Computed values

[r²SCAN with a full core hole] amorphous In-Ga oxide (In:Ga = 1:2), O atom (neighbours Ga at 1.91 Å (which has 4 O), Ga at 1.95 Å (4 O), In at 2.15 Å (5 O); 1.7 Å from the defect) at an O vacancy (charge +2; the missing O was bonded to 1 In and 2 Ga; nearest metals Ga at 1.8 Å, In at 2.1 Å, Ga at 2.6 Å, Ga at 3.2 Å and In at 3.3 Å) (remark: such values missed their lab check; a learned potential made the glass; includes a lasting rearrangement of the glass): shift of the onset of the O K-edge absorption (relative to the same atom without the defect) = -0.01 eV, shift of the centroid of the O K-edge absorption (relative to the same atom without the defect) = 0.33 eV
[HSE06] diamond cubic Si in Fd-3m, As on Si's site next to Pt on Si's site, in its lowest form at each charge: relaxation volume (charge +1, Fermi level at the valence band top) = 0.1 Å³, relaxation volume (charge +1, Fermi level at the conduction band bottom) = -2.8 Å³, slope of the formation energy with tensile biaxial strain in the (001) plane (charge +1, Fermi level at the valence band top) = 0 meV/%, slope of the formation energy with tensile strain under uniaxial stress along [110] (charge +1, Fermi level at the valence band top, minimum over orientations) = -64 meV/%, slope of the formation energy with tensile strain under uniaxial stress along [110] (charge +1, Fermi level at the valence band top, maximum over orientations) = 64 meV/%
[r²SCAN+rVV10] polar Pca2_1 Hf0.5Zr0.5O2(001) slab between the Ti faces of two TiN(111) electrodes shorted together, 8 cation planes thick, ordered alloy, rock-salt TiN strained to fit the film, abrupt single-domain model, polarization counted from cubic fluorite, polarized from bottom to top, with one O vacancy between cation planes 5 and 6 from the bottom, on a site that is threefold in the bulk, one per 79 Å², neutral cell (remark: not checked against measurements; the film became distorted at an interface): vacancy formation energy (relative to O2 at 0 K, uncorrected) = 6.73 eV, number of electrons that the defect gives the bottom electrode's own atoms (Bader) = 0.00, number of electrons that the defect gives the top electrode's own atoms (Bader) = 0.00
[PBEsol ΔSCF on r²SCAN+rVV10 geometries] clean GaN(10-10) slab, Al atom (bonded to 2 C, and to N of the surface) of intact adsorbed AlMe3, coverage 1.01 per nm² (remark: not checked against measurements; partly dissociated, with a bond stretched by over 18%; at best metastable, as a reacted form is lower): core-level Al 2p3/2 binding-energy shift (relative to Al bonded to 3 C in gaseous AlMe3) = -0.86 eV
[transition-state theory on rev-vdW-DF2//r²SCAN+rVV10] clean β2(2×4) reconstruction of GaAs(001), reaction Zn(C2H5)2(g) → ZnC2H5* + C2H5* (dissociative adsorption) at the two atoms of one dimer (bare As and bare As), the dimer is a top one, 2.55 nm² cell (remark: r2SCAN+rVV10 missed its lab check on barriers): log10 of the rate constant of crossing the barrier in s⁻¹ (from the adsorbed state, 400 °C) = 3.9, log10 of the rate constant of crossing the barrier in s⁻¹ (from the adsorbed state, 550 °C) = 5.5, log10 of the rate constant of crossing the barrier in s⁻¹ (from the adsorbed state, 700 °C) = 6.7
[HSE06 on r²SCAN geometries] an extra La atom in amorphous HfO2, charge +3, mean over cells (remark: not checked against measurements; a learned potential made the glass; a lower path may be missing): barrier to migrate 10 Å from its lowest site = 5.95 eV
[PBEsol] Ni in Fm-3m, A step (close-packed, with a square microfacet) on the (111) surface, unreconstructed, one layer high, from the vicinal (223) surface with terraces 9.9 Å wide (remark: such dipoles came out smaller than the few measured ones): step dipole moment per period (positive if it lowers the work function) = 0.133 D
[HSE06 on r²SCAN geometries] amorphous Ga-Zn oxide (Ga:Zn = 2:1), Ga atom (bonded to 4 O at 1.87 to 1.94 Å), defect-free, quenched sample 6 (remark: such values missed their lab check; a learned potential made the glass): quadrupole coupling C_Q of ⁷¹Ga = 30.9 MHz
[HSE06 on r²SCAN geometries] amorphous 3:2:1 indium-gallium-zinc oxide, Zn atom (bonded to 3 O and 1 H; to 4 O without the defect; 1.66 Å from the defect) at an O vacancy holding one H (charge -1; as H on metal; the missing O was bonded to 1 In, 1 Ga and 2 Zn; nearest metals Ga at 1.8 Å, Zn at 1.8 Å, In at 2.4 Å, Zn at 2.4 Å and Ga at 2.6 Å) (remark: such values missed their lab check; a learned potential made the glass; it may ionize in a larger cell; metals trap two of the electrons, and in HSE06 such forms are almost never as stable as charge +1; the sign means little, as η is near 1): quadrupole coupling C_Q of ⁶⁷Zn = 16.8 MHz
[RPBE on r²SCAN+rVV10 geometries] one Ca atom on free-standing monolayer 1H-MoSe2 with a vacancy of one Mo and three of its Se neighbours (cut from the upper face) (remark: not checked against measurements; the saddle is unconfirmed; leaving the opening costs more): barrier to pass through the sheet from where it lands (from above) = 0.98 eV, barrier to pass through the sheet from where it lands (from below) = 0.58 eV
[r²SCAN+rVV10] vacancy-compensated Al-doped Pca2₁ HfO2, Al on 12.5% of cation sites and vacancies on 3.12% of O sites, (001) film at -2% biaxial strain, one quasi-random Hf28Al4O62 cell, uniform polarization reversal with the polar and spacer layers swapping roles (remark: a more distorted form of the stress-free polar phase is lower): volume per cation site (at the transition state) = 31.88 Å³, calculated band gap (at the transition state) = 4.51 eV
[r²SCAN+rVV10] hydroxylated α-Al2O3(1-102) (4.1 nm⁻² terminal OH, 4.1 nm⁻² bridging OH), etch step HCl(g) → Cl (on 1 Al) + H (on 1 OH) (HCl splitting its H-Cl bond, starting over Al and O), 1.22 nm² cell (remark: not checked against measurements): reaction energy (from the separated reactants to the product) = -1.69 eV, energy of the same dissociation (from the separated reactants to its lowest product found, which may be bonded otherwise than in the equation) = -1.85 eV
[PBEsol on HSE06 geometries] wurtzite AlN in P63mc, substitutional Ru on the Al site (RuAl), charge -1, spin 1, about C3v symmetry (remark: the ground state is unsure): net spin on all the Al atoms = 0.19 electrons, net spin on all the N atoms = 0.50 electrons, net spin on all the Ru atoms = 1.30 electrons
[PBEsol + defect scattering theory] AuAl intermetallic in P21/m, C at a vacancy of Au near Au on Al's site, replacing one 2e Al atom whose nearest neighbor is Au at 2.59 Å, cell with β = 92° (remark: not checked against measurements; less reliable, as a host atom has left its site; may depend on the cell's size): residual resistivity in the dilute limit (averaged over directions) = 41.8 μΩ cm per at.%
[r²SCAN+rVV10] bare anatase TiO2(101), Mo atom (bonded to 6 F, and to O of the surface) of intact adsorbed MoF6, coverage 0.86 per nm² (remark: at best metastable, as a reacted form is lower): shortest bond length Mo-F = 1.82 Å, longest bond length Mo-F = 2.01 Å, bond length Mo-O (to the surface) = 2.07 Å, height above the adsorbate-free surface's top heavy atom = 1.9 Å
[B3LYP-D4/C-PCM with no outer waters] aqueous [Cr(C6H5O7)(OH)(H2O)2]⁻, octahedral, quartet, ligand bound by 1 alcohol O and 2 carboxyl O, protonated at carboxyl O; ligand, in any protonation state: citrate: highest harmonic wavenumber = 3817 cm-1